DFT results

Q: What does r²SCAN give for the 90° Shockley partial in ZnS [F-43m] (Burgers vector 1/6⟨112⟩, line along ⟨110⟩, glide plane (111), lowest core structure found, dipole array with cores 18 Å apart) (remark: not checked against measurements)?
A: The shortest Zn-S bond length at the S core is 2.23 Å and the largest Zn–S bond distance at the S core is 2.48 Å.